First-principles data

Within r2SCAN+rVV10, Ca3Cd2O5 (C2/m) is found to have a bulk modulus of 132 GPa.